* Li2AuTe2 (No. 164): r²SCAN+rVV10 calculated Eg 0.0 eV
* RbAuH2 (No. 194): an optimally tuned hybrid with spin-orbit coupling calculated Eg 5.8 eV
* Na12BeTe3F8 (I-43m): DFT (r2SCAN) calculated Eg 3.2 eV
* CdZn3N2Cl2 (No. 7): TASK calculated Eg 3.1 eV